Within HSE06 hybrid DFT, an O vacancy defect paired with a La vacancy defect in rhombohedral LaAlO3 (ground-state structure at each charge state q) (remark: rough, as the host's stress is far from linear; it may have changed its form; not checked against measurements) is found to have a change in formation energy at +1% strain under uniaxial stress along [100] in the most favourable orientation (charge -1, Fermi level at the valence band top) of -23 meV.